DFT results

When Ga2AlNSb2 in I-4m2 (+1% (110) biaxial strain) is calculated with PET-MAD-S 1.6 (machine-learned potential), the atomic volume is 22.3 Å3/atom.